Calculated properties

Within LDA on r2SCAN+rVV10 geometries, a shorted capacitor of tetragonal (P4mm) PbTiO3 (001) between Pt(001) electrodes (9 cation planes thick, ending in TiO2, fcc Pt strained to fit the film, abrupt single-domain model) (remark: not checked against measurements; the film is so thin that its interfaces distort its middle; a band edge is near the Fermi level in r2SCAN+rVV10, so carriers may spill into the film) is found to have an out-of-plane electric field in the film (negative if it opposes the polarization) of -3.7 MV/cm.

Within RPBE on r2SCAN+rVV10 geometries, the Pt(001)/wz-Al<sub>0.67</sub>Sc<sub>0.33</sub>N(0001)/Pt(001) heterostructure under short-circuit conditions (8 cation layers thick, ordered alloy with minority cations in zigzag chains, fcc Pt strained to match the film, abrupt interfaces, single domain) (remark: not checked against measurements; the electrode is strained by up to 5.8%) is found to have an out-of-plane electric field in the film (negative if it opposes the polarization) of 1.1 MV/cm.

a shorted capacitor of polar (Pca21) Hf0.5Zr0.5O2 (001) between Mo(110) electrodes (8 cation planes thick, ordered alloy, bcc Mo strained to fit the film, abrupt single-domain model, polarization counted from cubic fluorite, with 1/2 O removed for each outermost cation at its top interface, polarized away from the top interface) was studied in r2SCAN+rVV10 (remark: not checked against measurements), where its out-of-plane electric field in the film (negative if it opposes the polarization) equals -0.2 MV/cm.